Computed values

* Co [Fm-3m], (111) surface, 6.1 Å film: RPBE theoretical energy gap 0.00 eV [measured: bulk Co (A1, Fm-3m): band gap 0 eV (metallic, no gap)]
* Bi7As [R3m]: PBEsol+D3(BJ) theoretical energy gap 0.00 eV